First-principles data

Formula & System & Functional & Remark & Thermochemical onset at 0 K [eV] \\
\hline
gas-phase dissociative electron attachment e⁻ + Si(iBu)F3 → SiF3 + iBu⁻ & - & CCSD(T)//ωB97X-D3(BJ) & not checked against measurements & 4.14 \\
gas-phase dissociative electron attachment e⁻ + YH(OEt)2 → YH(OEt)⁻ + OEt & - & CCSD(T)//ωB97X-D3(BJ) & not checked against measurements; a structure keeps a stray imaginary mode & 4.04 \\
gas-phase dissociative ionization e⁻ + Co(CO)(NO)(PMe3) → Co(CO)(PMe3)⁺ + NO + 2 e⁻ & - & r2SCAN-D4//ωB97X-D3(BJ) & not checked against measurements & 8.44 \\
the gas-phase dissociative electron attachment e⁻ + Ru(allyl)Cl(CO) → Ru(allyl)(CO)⁻ + Cl & - & CCSD(T)//ωB97X-D3(BJ) & not checked against measurements; some of this molecule's thresholds have a large triples correction; a ground state's spin is unsure & 2.85 \\
the gas-phase dissociative electron attachment e⁻ + MoCl2(NCMe) → MoCl(NCMe)⁻ (rearranged) + Cl & NCMe: acetonitrile & PBE0-D3(BJ)//ωB97X-D3(BJ) & not checked against measurements & 2.69 \\
gas-phase dissociative ionization e⁻ + Mo(NtBu)2(NMe2) → Mo(NtBu)2 + NMe2⁺ (rearranged) + 2 e⁻ & - & ωB97M-V//ωB97X-D3(BJ) & not checked against measurements; a ground state's spin is unsure & 9.37 \\
gas-phase DEA channel BCl2(NC4H8) + e⁻ → BCl2 + NC4H8⁻ & ligand: pyrrolidino & r2SCAN-D4//ωB97X-D3(BJ) & not checked against measurements & 4.54 \\
tert-butyl-cation-forming dissociative ionization of gas-phase V(tBu)Cl3, e⁻ + V(tBu)Cl3 → VCl3 + [C(CH3)3]⁺ + 2 e⁻ & - & PBE0-D3(BJ)//ωB97X-D3(BJ) & not checked against measurements & 8.30 \\
the gas-phase dissociative ionization e⁻ + AsCl2(OtBu) → AsCl(OtBu) + Cl⁺ + 2 e⁻ & - & CCSD(T)//ωB97X-D3(BJ) & not checked against measurements & 16.19 \\
the gas-phase dissociative electron attachment e⁻ + GeCl3(NHMe) → GeCl3⁻ + NHMe & - & CCSD(T)//ωB97X-D3(BJ) & not checked against measurements & -0.39 \\
gas-phase dissociative ionization e⁻ + Sn(SMe)4 → Sn(SMe)3 + SMe⁺ (rearranged) + 2 e⁻ & - & PBE0-D3(BJ)//ωB97X-D3(BJ) & not checked against measurements & 10.73 \\
gas-phase dissociative electron attachment e⁻ + TiCl3(dmp) → TiCl2(dmp)⁻ + Cl & dmp: 3-dimethylaminopropyl & ωB97M-V//ωB97X-D3(BJ) & not checked against measurements & 2.57 \\
gas-phase dissociative ionization e⁻ + Ir(iPr-amd)(C2H4) → Ir(C2H4)⁺ + iPr-amd + 2 e⁻ & iPr-amd: N,N'-diisopropylacetamidinato & ωB97M-V//ωB97X-D3(BJ) & not checked against measurements & 11.18 \\
gas-phase dissociative electron attachment e⁻ + GeMe3(NiPr2) → GeMe2(NiPr2) + CH3⁻ & - & B2GP-PLYP-D3(BJ)//ωB97X-D3(BJ) & not checked against measurements & 3.26 \\
gas-phase dissociative electron attachment e⁻ + ScH(OiPr)2 → ScH(OiPr)⁻ + OiPr & - & r2SCAN-D4//ωB97X-D3(BJ) & not checked against measurements & 4.25 \\
the gas-phase dissociative ionization e⁻ + GaMe2(iBu) → GaMe(iBu) + CH3⁺ + 2 e⁻ & - & CCSD(T)//ωB97X-D3(BJ) & not checked against measurements & 13.07 \\
gas-phase ion-pair formation e⁻ + CoCp(thf) → Co(thf)⁺ + Cp⁻ + e⁻ & thf: tetrahydrofuran & PBE0-D3(BJ)//ωB97X-D3(BJ) & not checked against measurements & 7.37 \\
gas-phase dissociative electron attachment e⁻ + SePh2 → SePh⁻ + Ph & - & r2SCAN-D4//ωB97X-D3(BJ) & not checked against measurements & 0.64 \\
gas-phase dissociative ionization e⁻ + InCl2(NMe3) → InCl2 + NMe3⁺ + 2 e⁻ & - & CCSD(T)//ωB97X-D3(BJ) & not checked against measurements & 9.04 \\
the gas-phase dissociative electron attachment e⁻ + ScCl3(SMe2) → ScCl2(SMe2)⁻ (as loosely held pieces) + Cl & - & B2GP-PLYP-D3(BJ)//ωB97X-D3(BJ) & not checked against measurements & 4.97 \\
the gas-phase ion-pair formation e⁻ + MgCp(iPr) → Mg(iPr)⁺ + Cp⁻ + e⁻ & - & ωB97M-V//ωB97X-D3(BJ) & not checked against measurements & 8.08 \\
the gas-phase dissociative ionization e⁻ + TaCl3(OMe) → TaCl3⁺ + OCH3 + 2 e⁻ & - & CCSD(T)//ωB97X-D3(BJ) & not checked against measurements & 12.11 \\
the gas-phase dissociative ionization e⁻ + CrCp(CO)(NO) → Cr(CO)(NO) + Cp⁺ + 2 e⁻ & - & PBE0-D3(BJ)//ωB97X-D3(BJ) & not checked against measurements & 11.85 \\
gas-phase dissociative ionization e⁻ + YEt2(OH) → YEt(OH)⁺ (rearranged) + C2H5 + 2 e⁻ & - & PBE0-D3(BJ)//ωB97X-D3(BJ) & not checked against measurements & 7.88 \\